compound	space group	system	theory	result
monoclinic Sr$_4$MnCuO$_6$	C2/m, No. 12	-	DFT (LDA)	net magnetic moment μ 0.33 μB/atom
BaLi4As2	R-3m	-	hybrid DFT (HSE06)	E$_{form}$ -0.96 eV/atom
tetragonal Cs$_2$SeCl$_4$Br$_2$	I4/mmm, No. 139	biaxially strained by +3% in the (001) plane	DFT (r2SCAN)	atomic volume 33.7 Å³/atom
triclinic CuAlCOCl$_4$	P$\bar{1}$, No. 2	-	DFT (LDA)	E$_{form}$ -1.18 eV/atom